Computed values

Compound, Symmetry, System, Theory, Remark, Result
B2 YMg, "Pm-3m, #221", r2SCAN lattice parameters and atomic positions, HSE06 + Boltzmann transport with a constant mean free path, not checked against measurements, "three-axis average of the transverse orbital MR at a field-mean free path product of 100 T nm 0.75 %; three-axis average of the transverse orbital MR at a field-mean free path product of 1000 T nm 15 %; relative resistivity change from orbital motion in a longitudinal magnetic field, averaged over three axes at Bℓ = 100 T nm 0.36 %; relative resistivity change from orbital motion in a longitudinal magnetic field, averaged over three axes at Bℓ = 1000 T nm 6.1 %"
the reaction Ir(EtCp)(chd)* → Ir(cyclo[CH2CHCHCHCHCH])(EtCp)* + H* on Ir(111) precovered with 7.4 O per nm², -, "1.61 nm² cell, chd: 1,3-cyclohexadiene", harmonic transition-state theory on r²SCAN+rVV10//rev-vdW-DF2, "the same calculation in rev-vdW-DF2 missed its lab check on clean surfaces' barriers; any barrier to entering the layer is left out; may be too fast, as any rise to the separated fragments isn't counted", decadic logarithm of the reactive sticking coefficient at 300 °C in the absence of blocking by the layer 0.0
amorphous Al₂O₃ surface with an OH density of 7.2 nm⁻², -, "tricarbonyl(trimethylenemethane)ruthenium adsorbed on a full inhibitor layer of aniline (bound by aniline + OH* → C6H6N* + H2O; 4.5 per nm²), surface cell area 1.11 nm²", transition-state theory on ωB97M-V//r²SCAN+rVV10, not checked against measurements; one patch of a glass that a learned potential made; the slab has a lower form; with estimated vibrations, "log10[k_des,mol (s⁻¹)] at 150 °C 12.6"
anatase titanium dioxide, -, "chromium-for-titanium substitution (Cr_Ti), ground-state structure at each charge state q", HSE06, not checked against measurements, "relaxation volume for q = +1, E_F at the VBM -0.9 Å3; relaxation volume at charge +1, Fermi level at the bottom of the conduction band -1.1 Å3"
lone antimony atom on a free-standing one-layer 1H-MoS₂ membrane with one missing S atom in the top face, -, adatom site after deposition from below, r²SCAN+rVV10, -, "Bader effective charge of Sb, positive for electron loss 0.50 e; atomic moment of antimony by Hirshfeld analysis 1.67 Bohr magnetons; spin moment of the whole cell (N↑ − N↓) 1 Bohr magnetons; d_min(Sb–S) 2.47 Å"
hcp Ru(11-20) roughened by 0.25 monolayer of its own atoms on random lattice sites, -, "mean of 2 samples, 80 Å² surface cell", LAK + Boltzmann transport, the same calculation in r2SCAN missed its lab check, "drift-momentum loss fraction 1 − p on electron scattering (specular = 0) 0.785; surface-scattering contribution to the resistivity–thickness product per surface, thick-film limit, averaged over current directions 6.03 μΩ cm nm; surface-scattering contribution to the resistivity–thickness product per surface, thick-film limit, current along [0001] 3.19 μΩ cm nm; surface-scattering contribution to the resistivity–thickness product per surface, thick-film limit, current along [1-100] 8.87 μΩ cm nm"
alpha-quartz germanium dioxide, "P3₁21, #152", sodium-for-germanium substitution (Na_Ge), DD-RSH-CAM, this charge state isn't settled, "minimum Na–O interatomic distance in charge state -3 2.17 Å; Δr(Na) from the lattice site, q = -3 0.31 Å"
Al2Lu, Fd-3m, Lu on Al's site, PBEsol + dilute-defect thermodynamics, not checked against measurements, "E_f,eff (low T, stoichiometric composition) 1.53 eV"